Compound & Space group & Theory & Result \\
\hline
Hf4ZnGa3 & Pmm2 & DFT (r2SCAN) & width of hyperbolic range 0.00 eV; mean interband ε2 from 800 to 2500 nm 25 \\
orthorhombic Ag$_3$S$_2$ & Fdd2 & DFT (r2SCAN) & resistivity times mean free path along worst axis 112 ×10⁻¹⁶ Ω m² \\
tetragonal La$_2$Ir$_4$ZnGe$_3$ & P$\bar{4}$m2 & DFT (r2SCAN) & bulk modulus 158 GPa \\
monoclinic Tl$_{12}$PoS$_5$ & C2/m & r²SCAN+rVV10 & plasma frequency 0.89 eV; rms Fermi velocity 4.44 ×10⁵ m/s; resistivity times mean free path 279 ×10⁻¹⁶ Ω m²; lowest plasma frequency 0.79 eV; highest plasma frequency 1.06 eV; resistivity times mean free path along best axis 213 ×10⁻¹⁶ Ω m² \\